DFT results

Q: What does rev-vdW-DF2 on r²SCAN+rVV10 geometries give for one H2O molecule in amorphous TiSi2O6 (at one cell's bottleneck, in a ring of 4 Ti, 6 Si and 10 O atoms, centred 2.05 Å from the nearest atom of the undisturbed glass, closest contact H to O 1.82 Å) (remark: not checked against measurements; a learned potential made the glass; a lower path may be missing)?
A: The barrier to permeation (highest point of the easiest path through the glass, relative to the free gas) is 0.25 eV and the barrier to diffusion (highest point of the easiest path through the glass, relative to the lowest site) is 1.17 eV.